Simulation summary

Calculations on the gas-phase ion-pair formation e⁻ + RhH(chd) → Rh(chd)⁺ + H⁻ + e⁻ (chd: 1,3-cyclohexadiene) with ωB97M-V//ωB97X-D3(BJ) (remark: not checked against measurements) yield a reaction threshold energy from thermochemistry at 0 K of 8.00 eV.
With PBE0-D3(BJ)//ωB97X-D3(BJ), we obtain for the gas-phase dissociative electron attachment e⁻ + Ti(OMe)3(SMe) → Ti(OMe)3⁻ + SMe (remark: not checked against measurements) a reaction threshold energy from thermochemistry at 0 K of 2.91 eV.
Calculations on the dissociative attachment process e + Nb(O)H3 → O⁻ + NbH3 in the gas phase with PBE0-D3(BJ)//ωB97X-D3(BJ) (remark: not checked against measurements; a structure keeps a stray imaginary mode) yield a reaction threshold energy from thermochemistry at 0 K of 6.34 eV.
Calculations on gas-phase dissociative attachment (e + SeO2(OH)2 → O + SeO(OH)2⁻, anion made up of weakly associated fragments) with CCSD(T)//ωB97X-D3(BJ) (remark: not checked against measurements) yield a reaction threshold energy from thermochemistry at 0 K of 0.71 eV.
With r2SCAN-D4//ωB97X-D3(BJ), we obtain for dissociative ionization of gaseous WCl5(SH) into WCl4(SH) + Cl⁺ + 2 e⁻ by electron impact (remark: not checked against measurements) a reaction threshold energy from thermochemistry at 0 K of 15.10 eV.
Calculations on the reaction SeH(NCO)(g) + e⁻ → SeH⁺(g) + NCO(g) + 2e⁻ with ωB97M-V//ωB97X-D3(BJ) (remark: not checked against measurements) yield a reaction threshold energy from thermochemistry at 0 K of 12.21 eV.
Calculations on the gas-phase ion-pair formation e⁻ + Nb(NtBu)H3 → Nb(NtBu)H2⁺ (rearranged) + H⁻ + e⁻ with B2GP-PLYP-D3(BJ)//ωB97X-D3(BJ) (remark: not checked against measurements; a ground state's spin is unsure) yield a reaction threshold energy from thermochemistry at 0 K of 9.71 eV.
Calculations on the gas-phase dissociative electron attachment e⁻ + RuCpH(CO)2 → RuCp(CO)2 + H⁻ with PBE0-D3(BJ)//ωB97X-D3(BJ) (remark: not checked against measurements) yield a reaction threshold energy from thermochemistry at 0 K of 2.48 eV.
Calculations on I⁻ formation from gaseous OsI4 by electron-induced ion-pair dissociation, leaving OsI3⁺ with r2SCAN-D4//ωB97X-D3(BJ) (remark: not checked against measurements) yield a reaction threshold energy from thermochemistry at 0 K of 7.05 eV.
Calculations on the gas-phase dissociative electron attachment e⁻ + MoF3(NH2) → MoF2(NH2) + F⁻ with B2GP-PLYP-D3(BJ)//ωB97X-D3(BJ) (remark: not checked against measurements) yield a reaction threshold energy from thermochemistry at 0 K of 1.22 eV.
Calculations on e + LuCl → Lu+ + Cl- + e (ion-pair production, gas phase) with r2SCAN-D4//ωB97X-D3(BJ) (remark: not checked against measurements) yield a reaction threshold energy from thermochemistry at 0 K of 7.80 eV.
With B2GP-PLYP-D3(BJ)//ωB97X-D3(BJ), we obtain for the CHI⁺ + Br + 2e⁻ channel in electron ionization of gaseous CHBrI (remark: not checked against measurements) a reaction threshold energy from thermochemistry at 0 K of 11.56 eV.
Calculations on the gas-phase ion-pair formation e⁻ + 2-C5F8 → CF3CF2CCCF2⁺ + F⁻ + e⁻ (parent molecule: octafluoro-2-pentyne) with PBE0-D3(BJ)//ωB97X-D3(BJ) (remark: not checked against measurements) yield a reaction threshold energy from thermochemistry at 0 K of 10.08 eV.
With PBE0-D3(BJ)//ωB97X-D3(BJ), we obtain for the gas-phase dissociative ionization e⁻ + InMe2(hfac) → InMe(hfac) + CH3⁺ + 2 e⁻ (hfac: hexafluoroacetylacetonato) (remark: not checked against measurements) a reaction threshold energy from thermochemistry at 0 K of 12.71 eV.
With PBE0-D3(BJ)//ωB97X-D3(BJ), we obtain for the gas-phase ion-pair formation e⁻ + InMe2(StBu) → InMe2⁺ + StBu⁻ + e⁻ (remark: not checked against measurements) a reaction threshold energy from thermochemistry at 0 K of 7.02 eV.
Calculations on the gas-phase dissociative ionization e⁻ + BCl(OEt) → B(OEt)⁺ + Cl + 2 e⁻ with CCSD(T)//ωB97X-D3(BJ) (remark: not checked against measurements) yield a reaction threshold energy from thermochemistry at 0 K of 11.87 eV.
With B2GP-PLYP-D3(BJ)//ωB97X-D3(BJ), we obtain for the gas-phase dissociative electron attachment e⁻ + Si(NMe2)(OMe) → Si(NMe2) + OCH3⁻ (remark: not checked against measurements) a reaction threshold energy from thermochemistry at 0 K of 3.06 eV.
Calculations on the gas-phase dissociative electron attachment e⁻ + PH2Ph → PH2 + Ph⁻ with CCSD(T)//ωB97X-D3(BJ) (remark: not checked against measurements) yield a reaction threshold energy from thermochemistry at 0 K of 2.39 eV.
Calculations on the gas-phase dissociative electron attachment e⁻ + IrCp(CO)(py) → IrCp(CO)⁻ + pyridine (py: pyridine) with r2SCAN-D4//ωB97X-D3(BJ) (remark: not checked against measurements) yield a reaction threshold energy from thermochemistry at 0 K of 0.24 eV.
With ωB97M-V//ωB97X-D3(BJ), we obtain for the RhH⁺ + O + 2e⁻ channel in electron ionization of gaseous Rh(O)H (remark: not checked against measurements; unsure, as CCSD(T) disagrees) a reaction threshold energy from thermochemistry at 0 K of 11.77 eV.
With B2GP-PLYP-D3(BJ)//ωB97X-D3(BJ), we obtain for the gas-phase dissociative electron attachment e⁻ + MnMe(CO) → Mn(CO) + CH3⁻ (remark: not checked against measurements; spin-contaminated; a structure keeps a stray imaginary mode; a ligand is only loosely held, with no true bond) a reaction threshold energy from thermochemistry at 0 K of 1.75 eV.
With PBE0-D3(BJ)//ωB97X-D3(BJ), we obtain for dissociative ionization of gaseous GeFCl into GeCl + F⁺ + 2 e⁻ by electron impact (remark: not checked against measurements) a reaction threshold energy from thermochemistry at 0 K of 22.73 eV.
Calculations on the gas-phase ion-pair formation e⁻ + tBu → Me2C=CH2⁺ + H⁻ + e⁻ (parent molecule: tert-butyl radical) with CCSD(T)//ωB97X-D3(BJ) (remark: not checked against measurements) yield a reaction threshold energy from thermochemistry at 0 K of 9.94 eV.
Calculations on the gas-phase dissociative electron attachment e⁻ + InH(OiPr) → InH⁻ + OiPr with B2GP-PLYP-D3(BJ)//ωB97X-D3(BJ) (remark: not checked against measurements) yield a reaction threshold energy from thermochemistry at 0 K of 1.71 eV.